Simulation summary

At the RPBE level, fluorine atom bound to the bare cobalt(0001) surface (surface coverage 1.19 /nm²) shows a shortest bond from adsorbate F to surface Co of 2.10 Å.